When Pd₅Sr (space group P6/mmm, No. 191) is calculated with r2SCAN + Boltzmann transport (remark: this method missed its lab check), the ρ_ph along the a axis at 373 K is 28.1 μΩ-cm, the phonon-limited electrical resistivity along c at 373 K is 21.8 μΩ-cm and the phonon-limited electrical resistivity at 373 K, averaged over directions is 25.7 μΩ-cm.
We ran PBEsol + Boltzmann transport on TiAl3-type Pd₃Ta (remark: the same calculation in r2SCAN missed its lab check) and found that its ρ_ph along the a axis at 373 K is 11.2 μΩ-cm, its phonon-limited electrical resistivity along c at 373 K is 15.0 μΩ-cm and its phonon-limited electrical resistivity at 373 K, averaged over directions is 12.3 μΩ-cm.
We ran r2SCAN + spin-orbit coupling + Boltzmann transport on hexagonal close-packed Os and found that its ρ_ph along the a axis at 373 K is 12.3 μΩ-cm, its phonon-limited electrical resistivity along c at 373 K is 8.08 μΩ-cm and its phonon-limited electrical resistivity at 373 K, averaged over directions is 10.5 μΩ-cm.
We ran r2SCAN + spin-orbit coupling + Boltzmann transport on IrO2 (space group P42/mnm) (remark: the same calculation in r2SCAN missed its lab check) and found that its ρ_ph along the a axis at 373 K is 16.8 μΩ-cm, its phonon-limited electrical resistivity along c at 373 K is 27.3 μΩ-cm and its phonon-limited electrical resistivity at 373 K, averaged over directions is 19.3 μΩ-cm.
We ran r2SCAN + spin-orbit coupling + Boltzmann transport on B₂Ta₃ (space group P4/mbm, No. 127) (remark: the same calculation in r2SCAN missed its lab check) and found that its ρ_ph along the a axis at 373 K is 15.9 μΩ-cm, its phonon-limited electrical resistivity along c at 373 K is 9.04 μΩ-cm and its phonon-limited electrical resistivity at 373 K, averaged over directions is 12.7 μΩ-cm.
We ran PBEsol + Boltzmann transport on BNi₂ (space group I4/mcm, No. 140) (remark: the same calculation in r2SCAN missed its lab check) and found that its ρ_ph along the a axis at 373 K is 12.6 μΩ-cm, its phonon-limited electrical resistivity along c at 373 K is 8.01 μΩ-cm and its phonon-limited electrical resistivity at 373 K, averaged over directions is 10.6 μΩ-cm.
We ran PBEsol + Boltzmann transport on CrB-type YSi (space group Cmcm) (remark: the same calculation in r2SCAN missed its lab check) and found that its ρ_ph along the a axis at 373 K is 86.4 μΩ-cm, its electrical resistivity due to phonon scattering at 373 K, current along b is 45.7 μΩ-cm, its phonon-limited electrical resistivity along c at 373 K is 14.6 μΩ-cm and its phonon-limited electrical resistivity at 373 K, averaged over directions is 29.5 μΩ-cm.
When MoP (space group P6̄m2, No. 187) is calculated with r2SCAN + Boltzmann transport (remark: this method missed its lab check), the ρ_ph along the a axis at 373 K is 16.3 μΩ-cm, the phonon-limited electrical resistivity along c at 373 K is 12.1 μΩ-cm and the phonon-limited electrical resistivity at 373 K, averaged over directions is 14.6 μΩ-cm.
When CaPt5 (space group P6/mmm) is calculated with r2SCAN + spin-orbit coupling + Boltzmann transport (remark: the same calculation in r2SCAN missed its lab check), the ρ_ph along the a axis at 373 K is 35.7 μΩ-cm, the phonon-limited electrical resistivity along c at 373 K is 24.1 μΩ-cm and the phonon-limited electrical resistivity at 373 K, averaged over directions is 30.8 μΩ-cm.
We ran r2SCAN + Boltzmann transport on Ag₅Ba (space group P6/mmm, No. 191) (remark: this method missed its lab check) and found that its ρ_ph along the a axis at 373 K is 45.8 μΩ-cm, its phonon-limited electrical resistivity along c at 373 K is 15.0 μΩ-cm and its phonon-limited electrical resistivity at 373 K, averaged over directions is 27.2 μΩ-cm.
When InRuSc₂ (space group P4/mmm, No. 123) is calculated with r2SCAN + spin-orbit coupling + Boltzmann transport (remark: the same calculation in r2SCAN missed its lab check), the ρ_ph along the a axis at 373 K is 24.4 μΩ-cm, the phonon-limited electrical resistivity along c at 373 K is 11.6 μΩ-cm and the phonon-limited electrical resistivity at 373 K, averaged over directions is 17.8 μΩ-cm.
When Au₂Be (space group I4/mmm, No. 139) is calculated with RPBE + Boltzmann transport (remark: the same calculation in r2SCAN missed its lab check), the ρ_ph along the a axis at 373 K is 11.8 μΩ-cm, the phonon-limited electrical resistivity along c at 373 K is 11.6 μΩ-cm and the phonon-limited electrical resistivity at 373 K, averaged over directions is 11.7 μΩ-cm.
We ran r2SCAN + spin-orbit coupling + Boltzmann transport on Ni₃Sb (space group Pmmn, No. 59) (with lattice parameters ordered a < b) (remark: the same calculation in r2SCAN missed its lab check) and found that its ρ_ph along the a axis at 373 K is 11.7 μΩ-cm, its electrical resistivity due to phonon scattering at 373 K, current along b is 20.2 μΩ-cm, its phonon-limited electrical resistivity along c at 373 K is 15.3 μΩ-cm and its phonon-limited electrical resistivity at 373 K, averaged over directions is 15.0 μΩ-cm.
We ran r2SCAN + Boltzmann transport on CdPd (space group P4/mmm, No. 123) (remark: this method missed its lab check) and found that its ρ_ph along the a axis at 373 K is 5.50 μΩ-cm, its phonon-limited electrical resistivity along c at 373 K is 2.82 μΩ-cm and its phonon-limited electrical resistivity at 373 K, averaged over directions is 4.18 μΩ-cm.
We ran PBEsol + Boltzmann transport on NbS (space group P-6m2) (remark: the same calculation in r2SCAN missed its lab check) and found that its ρ_ph along the a axis at 373 K is 26.0 μΩ-cm, its phonon-limited electrical resistivity along c at 373 K is 14.7 μΩ-cm and its phonon-limited electrical resistivity at 373 K, averaged over directions is 20.7 μΩ-cm.
We ran r2SCAN + Boltzmann transport on B₂Co₂Y (space group I4/mmm, No. 139) (remark: this method missed its lab check) and found that its ρ_ph along the a axis at 373 K is 19.7 μΩ-cm, its phonon-limited electrical resistivity along c at 373 K is 12.9 μΩ-cm and its phonon-limited electrical resistivity at 373 K, averaged over directions is 16.7 μΩ-cm.
We ran PBEsol + Boltzmann transport on body-centered tetragonal In and found that its ρ_ph along the a axis at 373 K is 8.91 μΩ-cm, its phonon-limited electrical resistivity along c at 373 K is 8.99 μΩ-cm and its phonon-limited electrical resistivity at 373 K, averaged over directions is 8.94 μΩ-cm.
We ran PBEsol + Boltzmann transport on AlC₂Ta₃ (space group P6₃/mmc, No. 194) (remark: the same calculation in r2SCAN missed its lab check) and found that its ρ_ph along the a axis at 373 K is 29.0 μΩ-cm, its phonon-limited electrical resistivity along c at 373 K is 43.0 μΩ-cm and its phonon-limited electrical resistivity at 373 K, averaged over directions is 32.6 μΩ-cm.
We ran r2SCAN + Boltzmann transport on gamma-AlTi (space group P4/mmm, No. 123) (remark: this method missed its lab check) and found that its ρ_ph along the a axis at 373 K is 18.3 μΩ-cm, its phonon-limited electrical resistivity along c at 373 K is 33.3 μΩ-cm and its phonon-limited electrical resistivity at 373 K, averaged over directions is 21.5 μΩ-cm.
We ran r2SCAN + spin-orbit coupling + Boltzmann transport on PdY (space group Cmcm, No. 63) (remark: the same calculation in r2SCAN missed its lab check) and found that its ρ_ph along the a axis at 373 K is 19.8 μΩ-cm, its electrical resistivity due to phonon scattering at 373 K, current along b is 34.7 μΩ-cm, its phonon-limited electrical resistivity along c at 373 K is 14.1 μΩ-cm and its phonon-limited electrical resistivity at 373 K, averaged over directions is 20.0 μΩ-cm.
We ran r2SCAN + Boltzmann transport on D022 Al₃Ti (D0₂₂ phase) (remark: this method missed its lab check) and found that its ρ_ph along the a axis at 373 K is 12.3 μΩ-cm, its phonon-limited electrical resistivity along c at 373 K is 13.4 μΩ-cm and its phonon-limited electrical resistivity at 373 K, averaged over directions is 12.6 μΩ-cm.
We ran r2SCAN + Boltzmann transport on orthorhombic PdSi (remark: this method missed its lab check) and found that its ρ_ph along the a axis at 373 K is 15.8 μΩ-cm, its electrical resistivity due to phonon scattering at 373 K, current along b is 22.1 μΩ-cm, its phonon-limited electrical resistivity along c at 373 K is 21.0 μΩ-cm and its phonon-limited electrical resistivity at 373 K, averaged over directions is 19.2 μΩ-cm.
When ScGe (space group Cmcm) is calculated with PBEsol + Boltzmann transport (remark: the same calculation in r2SCAN missed its lab check), the ρ_ph along the a axis at 373 K is 71.9 μΩ-cm, the electrical resistivity due to phonon scattering at 373 K, current along b is 38.5 μΩ-cm, the phonon-limited electrical resistivity along c at 373 K is 12.9 μΩ-cm and the phonon-limited electrical resistivity at 373 K, averaged over directions is 25.6 μΩ-cm.
When TaB (space group Cmcm) is calculated with RPBE + Boltzmann transport (remark: the same calculation in r2SCAN missed its lab check), the ρ_ph along the a axis at 373 K is 16.8 μΩ-cm, the electrical resistivity due to phonon scattering at 373 K, current along b is 11.7 μΩ-cm, the phonon-limited electrical resistivity along c at 373 K is 11.2 μΩ-cm and the phonon-limited electrical resistivity at 373 K, averaged over directions is 12.8 μΩ-cm.
When tetragonal C₂Y is calculated with r2SCAN + Boltzmann transport (remark: this method missed its lab check), the ρ_ph along the a axis at 373 K is 23.9 μΩ-cm, the phonon-limited electrical resistivity along c at 373 K is 12.9 μΩ-cm and the phonon-limited electrical resistivity at 373 K, averaged over directions is 18.6 μΩ-cm.
When L10 PtZn (space group P4/mmm) is calculated with r2SCAN + Boltzmann transport (remark: this method missed its lab check), the ρ_ph along the a axis at 373 K is 4.60 μΩ-cm, the phonon-limited electrical resistivity along c at 373 K is 3.10 μΩ-cm and the phonon-limited electrical resistivity at 373 K, averaged over directions is 3.96 μΩ-cm.
When IrLi (space group P6̄m2, No. 187) is calculated with r2SCAN + Boltzmann transport (remark: this method missed its lab check), the ρ_ph along the a axis at 373 K is 8.26 μΩ-cm, the phonon-limited electrical resistivity along c at 373 K is 2170 μΩ-cm and the phonon-limited electrical resistivity at 373 K, averaged over directions is 12.4 μΩ-cm.
When L10 PdZn (space group P4/mmm) is calculated with RPBE + Boltzmann transport (remark: the same calculation in r2SCAN missed its lab check), the ρ_ph along the a axis at 373 K is 7.03 μΩ-cm, the phonon-limited electrical resistivity along c at 373 K is 3.56 μΩ-cm and the phonon-limited electrical resistivity at 373 K, averaged over directions is 5.31 μΩ-cm.
When CrB-type AlHf is calculated with RPBE + Boltzmann transport (remark: the same calculation in r2SCAN missed its lab check), the ρ_ph along the a axis at 373 K is 21.5 μΩ-cm, the electrical resistivity due to phonon scattering at 373 K, current along b is 61.2 μΩ-cm, the phonon-limited electrical resistivity along c at 373 K is 50.6 μΩ-cm and the phonon-limited electrical resistivity at 373 K, averaged over directions is 36.3 μΩ-cm.
When φ-AgIn2 (space group I4/mcm) is calculated with r2SCAN + Boltzmann transport (remark: this method missed its lab check), the ρ_ph along the a axis at 373 K is 15.8 μΩ-cm, the phonon-limited electrical resistivity along c at 373 K is 17.4 μΩ-cm and the phonon-limited electrical resistivity at 373 K, averaged over directions is 16.3 μΩ-cm.
We ran r2SCAN + spin-orbit coupling + Boltzmann transport on Co₂HfSi₂ (space group I4/mmm, No. 139) (remark: the same calculation in r2SCAN missed its lab check) and found that its ρ_ph along the a axis at 373 K is 24.3 μΩ-cm, its phonon-limited electrical resistivity along c at 373 K is 10.0 μΩ-cm and its phonon-limited electrical resistivity at 373 K, averaged over directions is 16.5 μΩ-cm.
We ran PBEsol + Boltzmann transport on ScRuSi (space group Pnma) (remark: the same calculation in r2SCAN missed its lab check; the mean free path is too short for Boltzmann transport to be reliable) and found that its ρ_ph along the a axis at 373 K is 150 μΩ-cm, its electrical resistivity due to phonon scattering at 373 K, current along b is 55.7 μΩ-cm, its phonon-limited electrical resistivity along c at 373 K is 87.5 μΩ-cm and its phonon-limited electrical resistivity at 373 K, averaged over directions is 83.3 μΩ-cm.